{"formula": "Cs2KCrBr6", "sg": "Fm-3m", "case": "(110) surface, 7.9 Å film", "xc": "r2SCAN", "surface energy [J/m²]": 0.17}
{"formula": "rhombohedral ZnYAsO", "sg": "R-3m, rhombohedral", "case": "(11-20) face, 7.8 Å thick layer", "xc": "r2SCAN", "electron affinity [eV]": 2.76}
{"formula": "monoclinic In4BiLa3O12", "sg": "Pm, monoclinic", "xc": "r2SCAN", "volume [Å³ per atom]": 14.0}
{"formula": "TaNb2Co9", "sg": "R-3m", "xc": "HSE06", "remark": "doubtful: it includes the strain energy of another functional's geometry", "formation energy [eV per atom]": 0.30}